Computed values

With DD-RSH-CAM with spin-orbit coupling, we obtain for La2Si3O9 (P63/m) a computed bandgap difference (lowest direct − fundamental, DD-RSH-CAM) of 0.24 eV. With DD-RSH-CAM with spin-orbit coupling, we obtain for CdSiAsP (Cc) a computed bandgap difference (lowest direct − fundamental, DD-RSH-CAM) of 0.00 eV. With DD-RSH-CAM with spin-orbit coupling, we obtain for AgAl3As2Te2 (P-4m2) a computed bandgap difference (lowest direct − fundamental, DD-RSH-CAM) of 0.02 eV. With DD-RSH-CAM with spin-orbit coupling, we obtain for HgCd2Se2S (Cmc21) a computed bandgap difference (lowest direct − fundamental, DD-RSH-CAM) of 0.00 eV.